Computed values

Formula & Symmetry & System & Theory & Result \\
\hline
TaNbWSi₆ & P2, no. 3 & - & PET-OMat-S (machine-learned potential) & mean atomic volume 14 Å3/atom \\
NaBiSSe & I4₁md, no. 109 & (110) biaxial strain, ε = -1% & DFT (PBE) & unit-cell edge length a 5.813 Å; lattice parameter c 11.94 Å; ρ_calc 5.649 g/cm3; mean NN distance 2.852 Å; shortest S–X distance (X in the first shell) 2.796 Å; maximum first-shell bond length around sulfur 2.999 Å \\